Computed values

Compound & Space group & System & Theory & Remark & Result \\
\hline
rutile O2Ti & - & Hg_Ti defect, net spin moment: 0 μB for charge 0, 1 μB for charge -1, metastable defect configuration for charge -1 & r²SCAN & one charge is never the lowest (negative U); one charge would lose its carrier to a band; depends on the cell's size; such energies were too low in their lab check & vertical photoionization energy (electron release from charge -1) 0.20 eV \\
monoclinic O2Zr & - & N_O defect, at the O site with 3 Zr neighbors (average distance 2.09 Å), spin moment 0 μB in the +3 charge state and 1 μB in the +2 charge state, with the +3 charge state in a metastable structure & DD-r2SCAN & one charge is never the lowest (negative U); a lower electronic state was found; the host also self-traps holes; such values missed their lab check & vertical photoionization energy (hole release from charge +3) 2.32 eV \\
ordered Hf0.5Zr0.5O2 & Pc & Ge_Hf defect, total magnetic moment 0 μB for q = 0 and 1 μB for q = -1 & DD-r2SCAN & one charge is never the lowest (negative U); such values missed their lab check & vertical photoionization energy (electron release from charge -1) 3.75 eV \\
zinc-blende Si0.5Ge0.5 & - & P_Si–V_Si, ordered compound, not a random alloy, M_tot(q = -2) = 1 μB, M_tot(q = -3) = 0 μB & HSE & the same atoms are lower as another defect; such energies were too low in their lab check & vertical photoionization energy (electron release from charge -3) 0.17 eV; vertical emission energy if radiative (hole capture at charge -3) 0.92 eV \\
low quartz (O2Si) & - & V_O–H_i, total magnetic moment 0 μB for q = +1 and 1 μB for q = 0 & DD-r2SCAN & one charge is never the lowest (negative U); such values missed their lab check & vertical photoionization energy (electron release from charge 0) 6.83 eV; vertical emission energy if radiative (hole capture at charge 0) 3.75 eV \\
zinc-blende AsGa & - & N_As–V_As, total magnetic moment 0 μB for q = +1 and 1 μB for q = 0 & r²SCAN & one charge is never the lowest (negative U); such energies were too low in their lab check & vertical photoionization energy (electron release from charge 0) 0.87 eV; vertical emission energy if radiative (hole capture at charge 0) 0.09 eV \\
wurtzite OZn & P63mc & As_Zn defect, total magnetic moment 0 μB for q = +3 and 1 μB for q = +2 & DD-r2SCAN & one charge is never the lowest (negative U); such values missed their lab check & vertical photoionization energy (electron release from charge +2) 2.47 eV; vertical emission energy if radiative (hole capture at charge +2) 0.88 eV \\
alpha-Al2O3 & R-3c & Cu_i defect, net spin moment: 1 μB for charge 0, 0 μB for charge -1, metastable defect configuration for charge 0 & HSE & one charge is never the lowest (negative U); such energies were too low in their lab check & vertical photoionization energy (electron release from charge -1) 3.83 eV; vertical emission energy if radiative (hole capture at charge -1) 4.28 eV \\
hexagonal La2O3 & P-3m1 & Ni_La defect, total magnetic moment 5 μB for q = +2 and 4 μB for q = +1 & HISS & the same atoms are lower as another defect; the spin is unsure; the host also self-traps holes; such values missed their lab check & vertical photoionization energy (hole release from charge +2) 2.39 eV \\
GaInO4Zn & P2/m & Hf_In–O_i, ordered cation arrangement, at the In site with 6 O nearest neighbours, mean distance 2.19 Å, net magnetization 1 μB in charge state 0 and 0 μB in charge state -1 & r²SCAN & one charge is never the lowest (negative U); such energies were too low in their lab check & vertical photoionization energy (electron release from charge -1) 1.46 eV; vertical emission energy if radiative (hole capture at charge -1) 0.33 eV \\
Si-I & - & Bi_Si–Cl_i, total magnetic moment 0 μB for q = +2 and 1 μB for q = +1 & r²SCAN & one charge is never the lowest (negative U); the pair isn't bound at some charges; such energies were too low in their lab check & vertical photoionization energy (electron release from charge +1) 0.56 eV; vertical emission energy if radiative (hole capture at charge +1) 0.21 eV \\
N2OSi2 & Cmc21 & O_N defect, net spin moment: 0 μB for charge -1, 1 μB for charge -2, metastable defect configuration for charge -2 & DD-r2SCAN & one charge is never the lowest (negative U); such values missed their lab check & vertical photoionization energy (electron release from charge -2) 2.31 eV; vertical emission energy if radiative (hole capture at charge -2) 5.74 eV \\
4H-CSi & P63mc & B_C–Mg_Si, on the quasi-cubic site of C and the quasi-cubic site of Si, net spin 1 μB at charge -2 and 0 μB at charge -3 & DD-r2SCAN & the pair isn't bound at some charges; such values missed their lab check & vertical photoionization energy (electron release from charge -3) 0.62 eV; vertical emission energy if radiative (hole capture at charge -3) 2.88 eV \\
monoclinic HfO2 & P21/c & W on Hf's site next to a vacancy of O, on the O site with 3 Hf neighbours at a mean 2.08 Å, net spin 2 μB at charge -2 and 1 μB at charge -3 & HSE & the spin is unsure; such energies were too low in their lab check & vertical photoionization energy (electron release from charge -3) 1.49 eV \\
beta-Ga2O3 & - & Sr_Ga defect, at the Ga site with 6 O neighbors (average distance 2.00 Å), spin moment 2 μB in the +1 charge state and 1 μB in the 0 charge state, with the 0 charge state in a metastable structure & HISS & the same atoms are lower as another defect; the host also self-traps holes; such values missed their lab check & vertical photoionization energy (hole release from charge +1) 2.66 eV \\